Calculated properties

* H2F3⁻-induced splitting of SiF3-OSiH3 (SiO2 model cluster) at its Si–O bond under aqueous conditions, extra explicit waters: 3, etchant: 1 M, mechanism: associative: r2SCAN-D4/SMD//B3LYP-D4 (remark: this method missed its lab check) Gibbs energy of activation at 25 °C taken as the largest increase from the reactants or any preceding minimum 26.0 kJ/mol, per-bond log10 TST rate (rate in s⁻¹) for 1 M etchant at T = 25 °C 8.2
* the gas-phase ligand exchange WO2Cl2 + Si2H6 → WH(O)2Cl + SiH3SiH2Cl: ωB97M-V//ωB97X-D3(BJ) (remark: not checked against measurements) reaction enthalpy ΔH_r (298 K) 36.6 kJ/mol, free enthalpy of reaction Δ_rG at 100 °C and 1 bar 27.5 kJ/mol, free enthalpy of reaction Δ_rG at 200 °C and 1 bar 25.2 kJ/mol, free enthalpy of reaction Δ_rG at 300 °C and 1 bar 23.0 kJ/mol, free enthalpy of reaction Δ_rG at 400 °C and 1 bar 20.8 kJ/mol